Simulation summary

With r2SCAN meta-GGA, we obtain for ScInAlN3 in C2/c a formation energy of -1.05 eV/atom.

With r2SCAN meta-GGA, we obtain for a neutral vacancy on the zirconium sublattice (next to 12 Co and 4 Zr) in Zr<sub>3</sub>NbCo<sub>8</sub> in Cm, monoclinic (36-atom cell, from the pure elements) a formation energy of 1.49 eV.

Calculations on a nanosheet of CoAlCl<sub>6</sub> with r2SCAN meta-GGA yield an electron affinity of 5.49 eV.

Calculations on sulfur-site germanium in β-GaS (1 in 16) with DD-RSH-CAM yield a computed gap between filled and empty levels of 0.997 eV.